Simulation summary

the (11-20) Al1 B2 surface (No. 191) (d<sub>slab</sub> = 6.0 Å) was studied in r²SCAN+D3(BJ), where its WF equals 4.93 eV.
Within DFT (PBEsol), Re incorporated on the Ta sublattice in 6H-Ba<sub>4</sub>Ta<sub>2</sub>O<sub>9</sub> (No. 176) (on 1 of 4 sublattice sites) is found to have an energy of substitution of 5.56 eV.
Within DFT (PBEsol), the (1 0 0) Al2 As1 B1 P2 surface (No. 119) (d<sub>slab</sub> = 9.1 Å) is found to have a surface energy per unit area of 0.83 J/m².
Within DFT (PBEsol), a neutral Ti vacancy in HfTiN2 (I41/amd) (32-atom cell) is found to have a mean density of states in a window of roughly ±0.4 eV centred on E<sub>F</sub> of 0.350 states/eV per atom.